DFT results

1. amorphous-phase InGaZnO4, O atom (bonded to 2 In and 1 Ga; to 2 In, 1 Ga and 1 Zn without the defect; 2.95 Å from the defect) at an O vacancy (charge 0; the missing O was bonded to 2 Ga and 1 Zn; nearest metals Ga at 1.1 Å, Zn at 2.1 Å, Ga at 2.8 Å, Ga at 3.0 Å and Ga at 3.2 Å): r2SCAN (remark: such values missed their lab check; a learned potential made the glass) ¹⁷O quadrupole coupling constant (C_Q) 3.44 MHz, asymmetry parameter of the nuclear quadrupole interaction 0.28
2. clean Cu(111), F atom (bonded to 3 Cu of the surface) of reacted ClF (split into F (on Cu) and Cl (on Cu)), surface concentration Γ = 1.14 nm⁻²: r2SCAN ΔSCF on r2SCAN+rVV10 geometries (remark: its lab check passed, but had no case like this; other products may be lower) Fermi-referenced F 1s XPS binding energy calibrated to a single measured peak 683.09 eV